Simulation summary

Compound, Case, Theory, Remark, Result
Si-Si bond oxidation by H2SO5 in water (silicon cluster model Si(SiH3)(OH)2-SiH3), "microsolvated by 3 additional waters, 1 M etchant with its components preassociated, oxidation in a single step", ωB97M-V/SMD//B3LYP-D4, this method missed its lab check, "electronic energy ΔE of the prereaction complex referenced to the free reactants -41.9 kJ/mol; electronic energy of the transition state relative to the separated reactants (2 Si-O bonds form, Si-Si breaks, O-O breaks and H transfer) 67.8 kJ/mol; electronic energy of the post-reactive complex measured from the reactants at infinite separation -604.8 kJ/mol"
beta-Si3N4 (0001) with 6.0 OH and 6.0 NH groups per nm², "reaction N-H* + hexyne → N-(hexyne·H)* (hexyne = 3-hexyne), cell footprint 1.50 nm², gas pressure set to 10 Pa", transition-state theory on ωB97M-V//r²SCAN+rVV10, r2SCAN+rVV10 missed its lab check on sticking probabilities; a higher saddle may lie on the way; an unconfirmed saddle; the slab has a lower form; with estimated vibrations, "log k (base 10, k in s⁻¹) for the surface reaction from the adsorbed state at 250 °C -25.2"
perovskite CaTiO3 with 2 Nb for Ti and 1 Ca vacancy in 8 formula units, "lowest arrangement found, stress-free, space group P1, pseudocubic axes a ≤ b ≤ c", r²SCAN+rVV10, "not checked against measurements; the cell is polar, so this may be a frozen ferroelectric's response; includes local shifts around the defects", point-charge polarization with formal ionic charges 14.6 μC cm⁻²
splitting of chemisorbed C2H2 into adsorbed CHC and a hydrogen adatom on Si-terminated TaSi2(10-12), -, optB88-vdW//rev-vdW-DF2, not checked against measurements, reaction energy with each species adsorbed separately -0.07 eV